DFT-r2SCAN predicts that Li$_{14}$Rh$_{3}$Be$_{2}$H$_{11}$ (I4mm) has an E$_{f}$ of -0.4 eV/atom. r²SCANh predicts that Ba2Sr4V3W3O18 (R-3) (remark: the magnetic order is undecided) has a largest atomic magnetic moment of 1.93 Bohr magnetons and a saturation magnetic polarisation J$_{s}$ of 0.00 T. DFT-r2SCAN predicts that Nb$_{4}$BN$_{2}$ (Cmcm) has a shear modulus of 126.8 GPa and a Young's modulus of 330 GPa. DFT-r2SCAN gives Mg$_{2}$NbN$_{3}$ (Cc) an E$_{f}$ of -1.2 eV/atom. r²SCAN+U, by a search for non-collinear orders gives CuFeO$_{2}$ (R$\bar{3}$) a net magnetic moment (non-collinear calculation) of 0.00 μB per formula unit. G0W0 with spin-orbit coupling gives BeBrF (Pbcm) a computed band gap of 8.4 eV. DFT-r2SCAN gives Co$_{3}$Se$_{4}$ (P$\bar{3}$1m) a K$_{0}$ of 79 GPa. r²SCAN+U gives Fe$_{2}$O$_{3}$ (Cmc2$_{1}$) a density of 3.33 g cm⁻³ and an energy above the convex hull of competing phases of 145 meV per atom. In the lab, Fe2O3 (hexagonal, R-3c) shows a density of 5.24 g/cm³. r²SCAN+U+rVV10 predicts that K4W2OCl10 (I4/mmm) has a largest atomic magnetic moment of 0.84 Bohr magnetons, a saturation magnetic polarisation J$_{s}$ of 0.00 T and an energy advantage of parallel spin alignment over the best alternative arrangement of -3 meV per magnetic atom. DFT-HSE06 gives chrysoberyl (BeAl$_{2}$O$_{4}$) a computed minimum direct band gap of 8.38 eV, a density of 3.72 g cm⁻³ and an energy above the convex hull of competing phases of -17 meV per atom. Measurements on BeAl2O4 (Pnma) find a band gap of 9.0 eV (approximate value) and a density of 3.72 g/cm³ (chrysoberyl). PET-OMat, harmonic, on a structure that the potential relaxed and DFT didn't predicts that FeTa$_{2}$Te$_{6}$ (C2/m) has a lowest Γ-point optical phonon frequency from a machine-learned potential (negative if imaginary) of 21 cm-1, a highest Γ-point phonon frequency without LO-TO splitting (machine-learning potential) of 251 cm-1, a MLIP-predicted frequency of the softest cell-doubling mode (negative for an unstable mode) of 7 cm-1, an imaginary soft-mode frequency from an ML potential (most negative value, 0 if none) of 0 cm-1, a maximum phonon frequency (machine-learning potential) of 251 cm-1 and a first moment of the normalised phonon DOS from a machine-learned potential of 117 cm-1. DFT-r2SCAN predicts that CoAl$_{2}$Si (Pnma) has an E$_{f}$ of -0.3 eV/atom. DFT-r2SCAN predicts that BaGeIrO$_{6}$ (P312) (remark: the magnetic order is undecided) has a largest atomic magnetic moment of 1.08 Bohr magnetons and a saturation magnetic polarisation J$_{s}$ of 0.00 T. DFT-r2SCAN gives K3BaNb2As4 (Cm) a density of 3.89 g cm⁻³, an energy above the convex hull of competing phases of 93 meV per atom and an E$_{coh}$ of 3.64 eV/atom. PBEsol+DMFT at 600 K with a fixed double counting, paramagnetic gives Co$_{2}$Rh$_{4}$Be$_{3}$Al$_{2}$ (R$\bar{3}$m) a DMFT spectral gap in the paramagnetic state of 0.0 eV, a DMFT mass enhancement 1/Z of 1.96, a γ$_{DMFT}$ per f.u. of 41.1 mJ/(mol K²), a largest instantaneous local magnetic moment along one axis from DMFT of 1.56 Bohr magnetons and a largest long-lived local moment along one axis in paramagnetic DMFT of 0.74 Bohr magnetons. DFT-r2SCAN predicts that the (011) surface of Li2La2Ge3 (Cmcm) has a workfunction of 3.0 eV. DFT-r2SCAN predicts that Ba$_{4}$CuN$_{3}$ (P2/m) has a density of 4.98 g cm⁻³, an energy above the convex hull of competing phases of 50 meV per atom, an E$_{coh}$ of 3.83 eV/atom and a density of states at the Fermi level of 0.18 per eV per atom. r²SCAN+rVV10 gives ZrNO$_{4}$ (P$\bar{1}$) a density of 3.89 g cm⁻³, an energy above the convex hull of competing phases of 58 meV per atom and an E$_{coh}$ of 5.66 eV/atom. r²SCAN+U gives Fe$_{6}$InRh$_{5}$O$_{18}$ (P3) a computed band gap of 1.3 eV. DFT-r2SCAN predicts that FrDy$_{2}$AlO$_{5}$ (I4/mcm) has an average volume per atom of 14 Å³ per atom. DFT-r2SCAN predicts that Hf$_{7}$Si (P2$_{1}$/m) has an average volume per atom of 21 Å³ per atom. r²SCAN+rVV10 predicts that Rb7K2Pt2C4I5 (P21/m) has a density of 3.92 g cm⁻³ and an energy above the convex hull of competing phases of 19 meV per atom. DFT-r2SCAN predicts that Ga$_{5}$TiO$_{4}$ (C2/m) has an E$_{f}$ of -1.7 eV/atom. DFT-r2SCAN predicts that Ba$_{2}$CaY$_{2}$C$_{3}$ (P2$_{1}$/m) has an E$_{f}$ of -0.2 eV/atom.